## pristine (0001) facet of Ti, ordered monolayer of the thiol C4H10S (R-SH → RS* + ½ H2, R = butyl), molecules packed at 3.85 per nm², 2 to a cell
optB88-vdW on rev-vdW-DF2 geometries results
remark: not checked against measurements; r2SCAN+rVV10's magnetism here may be an artefact; noisy by about 0.05 eV
surface work function prior to functionalisation: 4.58 eV